Simulation summary

- bare (0001) β-Si3N4, F atom (in C2F3; bonded to C; F-C 1.37 Å; one of 2 alike) of reacted hexafluorobutadiene (split into C2F3 (on N and Si), C2F2 (on N and Si) and F (on Si)), coverage 0.67 per nm²: r2SCAN ΔSCF on r2SCAN+rVV10 geometries (remark: not checked against measurements; the surface is metastable, as it has a lower form; other products may be lower) initial-state part of the F 1s shift (relative to F bonded to C in gaseous C4F6, F-C 1.31 Å) -1.07 eV
- clean (111) facet of bixbyite-structured In2O3, F atom (in F5Mo; bonded to Mo, and to In of the surface; F-Mo 1.93 Å, F-surface In 2.30 Å; one of 2 alike) of reacted MoF6 (split into F5MoO (with O from the slab, on In) and F (on In)), coverage 0.56 per nm²: r2SCAN ΔSCF on r2SCAN+rVV10 geometries (remark: not checked against measurements; other products may be lower) initial-state part of the F 1s shift (relative to F bonded to Mo in gaseous MoF6) -0.91 eV